HISS predicts that F occupying the oxygen site in a-InGaZnO$_4$ cooled from the melt at 270 K/ps (on a fourfold-coordinated O site with Ga (1.90, 2.04 Å) and In (2.12, 2.30 Å) neighbors in the defect-free host) (remark: a learned potential made the glass; not checked against measurements; one site in one model) has a transition level below conduction band (+1/-1) of -0.70 eV.
r²SCAN+rVV10 gives a surface N atom (bonded to 2 H and Si, and to Hf of the adsorbate; donating an H bond to Cl, donating an H bond to N; level with the adsorbate-free surface's top heavy atom; one of 2 alike) beside intact adsorbed HfCl4 on β-Si3N4(10-10) with 4.5 NH2 and 4.5 NH per nm² (coverage 0.76 per nm²) a shortest bond length N-H of 1.02 Å, a longest bond length N-H of 1.04 Å, a bond length N-Si of 1.77 Å, a bond length N-Hf (to the adsorbate) of 2.31 Å, a hydrogen-bond length from H to its acceptor (donated to N) of 1.92 Å and a hydrogen-bond length from H to its acceptor (donated to Cl) of 2.44 Å.
one-shot HSE06 on r²SCAN+rVV10 orbitals and geometries predicts that an m-ZrO$_2$ (110) slab in vacuum (P21/c, 8 cation layers) (adsorbate density 3 H$_2$O/39 Å² on each face) (remark: not checked against measurements; sensitive to the arrangement of H) has a change in ionisation energy from the bare film (from the bulk band edge, mean of both faces) of 0.15 eV.
TASK gives an O vacancy with added NH near the a-Al$_2$O$_3$/a-InGaZn$_4$O$_7$ interface (0.2 angstroms inside the Al$_2$O$_3$ (amorphous) from interface 1) (remark: one site in one model; one charge is only metastable; the passivant doesn't stay bonded at the defect; the same calculation in HSE06 missed its lab check) a transition level above valence band of amorphous InGaZn4O7 (0/-1) of 4.29 eV.
RPBE predicts that an isolated Ir adatom on Ir(111) with 0.25 ML of Ni substituted into the surface layer (remark: the same calculation in r2SCAN+rVV10 missed its lab check on metal adatoms; the added element's arrangement is assumed) has an adsorption energy from the free atom (negative if bound) of -5.187 eV.
r²SCAN+rVV10 gives a surface Si atom (bonded to O and 2 C, and to O of the adsorbate; 1.4 Å below the adsorbate-free surface's top heavy atom) beside reacted RuO4 (turned into CH3O4Ru (with CH3 from the slab, on Si)) on trimethylsilylated α-cristobalite SiO$_2$(101) (2.4 OSiMe3/nm², 2.4 OH/nm²) (areal coverage of 0.61 per square nanometer) (remark: one of several forms of this termination; other products may be lower) a bond length Si-O of 1.65 Å, a shortest bond length Si-C of 1.85 Å, a longest bond length Si-C of 1.86 Å and a bond length Si-O (to the adsorbate) of 1.66 Å.
a mean-field microkinetic model on RPBE//rev-vdW-DF2 (worse than guessing on published processes) gives thermal ALD of Rh on Rh(211) using Rh(CH$_2$CHCH$_2$)(CO)$_2$ and NH$_3$ (doses: 10 Pa for 2 s then 100 Pa for 10 s, with 5 s purges) (remark: this model missed its lab check; every site acts as a step edge in the model; the precursor already loosens a ligand as it lands; the model has no sink for the precursor's carbon, so any that stays limits growth; self-limited growth, with solid C favoured; not yet steady) a net Rh growth per cycle (200 °C) of 0.31 atoms/nm².
B2GP-PLYP-D3(BJ)//ωB97X-D3(BJ) predicts that the gas-phase dissociation HfCp(OMe)2 → Hf(OMe)2 + Cp (remark: not checked against measurements) has a bond dissociation energy at 0 K of 4.23 eV.
r2SCAN predicts that cubic CoSi$_2$ (space group Fm-3m) (fluorite structure, uniaxial compression along [100], other stress components relaxed) (remark: past the first instability in r2SCAN) has a transverse strain (perpendicular to the load and to [010], at 26% compressive strain) of 11.2 %, a transverse strain (perpendicular to the load and to [010], at 28% compressive strain) of 12.7 % and a transverse strain (perpendicular to the load and to [010], at 30% compressive strain) of 14.4 %.
transition-state theory on HSE06-D3(BJ)//r²SCAN+rVV10 with a CCSD(T) cluster correction predicts that the etch step I(g) → I (on the site's own Ge), with the surface's Ge-I parted (the first reaction of I• near the Ge-Si back bond of (*Si)GeI3) on Si(111) capped by a monolayer of H, one on each topmost Si (1.15 nm² surface cell) (remark: this method missed its lab check on barriers; a barrierless path may exist; another bond may react more easily; its electronic state is in doubt; semilocal DFT tends to lower or remove radicals' barriers) has a log10 of the rate constant of crossing the barrier in s⁻¹ (from the adsorbed state, 25 °C) of -8.9, a log10 of the rate constant of crossing the barrier in s⁻¹ (from the adsorbed state, 250 °C) of 0.4 and a log10 of the rate constant of crossing the barrier in s⁻¹ (from the adsorbed state, 600 °C) of 5.3.
HISS gives O at an interstitial site near the interface between (001)-oriented bixbyite In$_2$O$_3$ and an amorphous Al$_2$O$_3$ overlayer (distance to interface 2 = 1.9 Å, in a-Al$_2$O$_3$, local coordination 2 Al + 1 In at q = +2, 4 Al at q = -2) (remark: one site in one model; the defect moves or rebonds away from this site; its depth differs with its charge; the same calculation in HSE06 missed its lab check) an effective correlation energy U (charge 0) of 1.45 eV and an effective correlation energy U (charge -1) of -0.06 eV.
ωB97X-D3(BJ) predicts that gaseous NbOF3⁺ (doublet, cation of: trifluorooxoniobium) has a zero-point energy of 0.252 eV, a lowest harmonic wavenumber of 58 cm-1 and a highest harmonic wavenumber of 833 cm-1.